amorphous Si3N4 with surface densities of 4.3 NH2 and 4.3 NH per nm², reaction N-[C2H6ClSi]* + MoO2Cl2 → N-MoOCl2(O[C2H6ClSi])* at a full inhibitor layer of dichlorodimethylsilane (bound by SiMe2Cl2 + H* → SiC2H6Cl* + HCl; 2.6 per nm²), less one molecule per cell,, 1.16 nm² supercell; HSE06-D3(BJ)//r2SCAN+rVV10 (remark: not checked against measurements; its edge-sharing tetrahedra may be unusually reactive; one patch of a glass that a learned potential made; the slab has a lower form); transition-state energy (relative to the separated reactants): 1.36 eV; activation barrier (from the adsorbed state): 2.84 eV; reaction energy (from the separated reactants to the adsorbed products): -0.87 eV
adsorbed HCOOH on amorphous HfO2 at an OH coverage of 6.7 groups per nm², 0.84 intact molecules per nm²; r2SCAN+rVV10 (remark: not checked against measurements; one small patch, and a learned potential made the glass; at best metastable, as a reacted form is lower in r2SCAN+rVV10); adsorption energy (negative if bound): -1.24 eV
amorphous indium gallium zinc oxide with an atomic ratio of In:Ga:Zn = 5:1:3, In atom (with a share of the trapped electrons; neighbours O at 2.17, 2.23, 2.24 and 2.25 Å; nearest metal Zn at 2.64 Å; 3.34 Å from the defect) at interstitial H (charge -1; as a hydroxyl; nearest metals Zn at 2.4 Å, Zn at 2.5 Å, In at 2.5 Å, In at 2.9 Å and In at 3.3 Å); r²SCAN (remark: not checked against measurements; a learned potential made the glass; it may ionize in a larger cell; metals trap two of the electrons, and in HSE06 such forms are almost never as stable as charge +1; includes a lasting rearrangement of the glass; without the cell's charged background, about 0.2 eV higher per unit of positive charge; with the core hole its sign may differ); initial-state In 1s binding-energy shift (relative to its element's mean in the defect-free film): 0.22 eV; initial-state In 1s binding-energy shift (relative to the same atom without the defect): 0.01 eV
bare Ru(0001) surface versus a methylated amorphous SiO2 surface used to model SiOCH, with 2.8 Si-CH3 and 1.4 OH per nm², initial uptake of tricarbonyl(trimethylenemethane)ruthenium after the inhibitor butylphosphonic acid (100 Pa; a full layer wherever it stays), precursor gas at 10 Pa; transition-state theory on optB88-vdW//r2SCAN+rVV10 (no better than guessing on published processes) (remark: r2SCAN+rVV10 missed its lab check on sticking probabilities; first steps on ideal surfaces, not a film's selectivity; one patch of a glass that a learned potential made; the limits are for a further step that takes 1 s or no time; the slab may have a lower form; this approach missed its lab check on selectivity; uptake on Ru(0001) is rough); lower limit of log10 of the uptake rate on Ru(0001) over that on SiOCH (150 °C): -51.2; lower limit of log10 of the uptake rate on Ru(0001) over that on SiOCH (250 °C): -41.6; upper limit of log10 of the uptake rate on Ru(0001) over that on SiOCH (150 °C): -49.6; upper limit of log10 of the uptake rate on Ru(0001) over that on SiOCH (250 °C): -37.8
initially bare a-Al2O3 with 14.4 HCl adsorbed per nm², removal of one surface atom as H2O(g), 1.11 nm² surface cell; rev-vdW-DF2//r2SCAN+rVV10 (remark: not checked against measurements; a rebuilt layer, which a real surface needn't reach; an upper bound; one patch of a glass that a learned potential made); removal energy (at the easiest site found, with any ligands taken from the surface): 1.06 eV
free-standing (01-11) film of 8 cation layers cut from hexagonal (P-3m1) La2O3, indexed with a = 3.9 Å, b = 3.9 Å, c = 6.1 Å, no adsorbates; PBEsol on r2SCAN+rVV10 geometries (remark: not checked against measurements); surface energy (mean of both faces): 0.7 J/m2; energy relative to the bulk hexagonal (P-3m1) phase: 153.9 meV per cation; magnitude of the difference between its faces' vacuum levels: 0.00 eV
cubic Si (Fd-3m, no. 227), C_Si at the 90° Shockley partial, Burgers vector 1/6⟨112⟩, line along ⟨110⟩, glide plane (111), core structure: glide set, with the single-period reconstruction, one defect per 15.4 Å of line; r²SCAN; distance from C to its nearest atom (in the bulk, charge 0): 2.01 Å; Löwdin charge of C (in the bulk, charge 0): -0.77 e; relaxation volume (in the bulk, charge 0): -25.1 Å³
InGaZnO4 (amorphous), In atom (with a share of the trapped electrons; neighbours O at 2.19 and 2.36 Å; nearest metal Zn at 3.13 Å; 3.46 Å from the defect) at interstitial H (charge -1; as a hydroxyl; nearest metals Zn at 2.4 Å, Ga at 2.7 Å, In at 2.8 Å, In at 2.9 Å and Zn at 3.3 Å); r²SCAN (remark: not checked against measurements; a learned potential made the glass; metals trap two of the electrons, and in HSE06 such forms are almost never as stable as charge +1; includes a lasting rearrangement of the glass; without the cell's charged background, about 0.2 eV higher per unit of positive charge; with the core hole its sign may differ); initial-state In 1s binding-energy shift (relative to its element's mean in the defect-free film): 0.25 eV; initial-state In 1s binding-energy shift (relative to the same atom without the defect): 0.64 eV
gas-phase dissociation B(OEt) → B + OEt; r2SCAN-D4//ωB97X-D3(BJ) (remark: not checked against measurements; a structure keeps a stray imaginary mode); bond dissociation energy at 0 K: 6.03 eV
amorphous SiO2 with 4.1 OH per nm², trimethylaluminium adsorbed, 1.45 nm² cell, gas at 10 Pa; transition-state theory on r2SCAN+rVV10 (remark: not checked against measurements; one patch of a glass that a learned potential made; the slab has a lower form); log10 of the equilibrium fractional coverage by the intact molecule, ignoring reactions (250 °C): -3.7
gaseous MoBr, name: molybdenum monobromide; ωB97M-V//ωB97X-D3(BJ) (remark: not checked against measurements; includes a large, rough spin-orbit shift); vertical ionization energy: 7.99 eV; adiabatic ionization energy: 7.95 eV
Me-amd adsorbed on Ru(0001), Me-amd: N,N'-dimethylacetamidinate; rev-vdW-DF2 (remark: this method missed its lab check); formation energy (against CH4(g), NH3(g) and H2(g)): 2.53 eV
sixth transition state in the aqueous cleavage of the Si-N bond of SiF3-N(SiH3)2 (a cluster model of silicon nitride) by water (helped by HF), 3 further explicit waters, etchant at 1 mol/L, associative path; at this point: Si-N breaks; ωB97M-V/SMD//B3LYP-D4; Si-N Wiberg bond order (bond to the leaving group): 0.25; intrinsic atomic orbital charge on the central Si: 2.04 e; intrinsic atomic orbital charge on the leaving N: -1.13 e
cubic W (Im-3m, no. 229), interstitial P diffusion, p(PH3) = p(H2) = 1 bar, assuming a dilute solution and no compound formation; RPBE + harmonic transition-state theory on rescaled r2SCAN geometries and vibrations (remark: not checked against measurements; the barrier differs much at the rougher settings that chose the path); log10 of the permeability in atoms/(m s) (100 °C): -57.0; log10 of the permeability in atoms/(m s) (400 °C): -21.7; log10 of the permeability in atoms/(m s) (800 °C): -5.2
bare Mo(110) surface, reaction Mo(NtBu)2(NMe2)2 → Mo(NtBu)(NMe2)2* + NtBu* (Mo(NtBu)2(NMe2)2 = bis(tert-butylimido)bis(dimethylamido)molybdenum) at a full inhibitor layer of (dimethylamino)trimethylsilane (bound by SiMe3(NMe2) → SiC5H14N* + ½ H2; 2.0 per nm²), less one molecule per cell,, supercell area 1.54 nm², p_gas = 10 Pa; transition-state theory on optB88-vdW//r2SCAN+rVV10 (remark: not checked against measurements; the inhibitors move aside, over an unknown barrier; with estimated vibrations); Arrhenius activation energy of the reaction from the adsorbed state (250 °C): 0.58 eV; log10 of the rate constant of the reaction from the adsorbed state in s⁻¹ (250 °C): 7.5; log10 of the reverse rate constant in s⁻¹ (250 °C): 6.2; log10 of the forward rate per site in s⁻¹, ignoring the reverse reaction (250 °C): 4.1
free pair of neutral phosphorus and rubidium atoms, lowest electronic state located, positive if the negative end points away from Rb; scalar-relativistic r2SCAN; dipole moment (0.2 Å apart): 1.41 D; dipole moment (0.25 Å apart): -2.79 D; dipole moment (0.3 Å apart): -0.74 D; dipole moment (0.35 Å apart): 0.84 D; dipole moment (0.4 Å apart): 1.06 D; dipole moment (0.45 Å apart): 0.89 D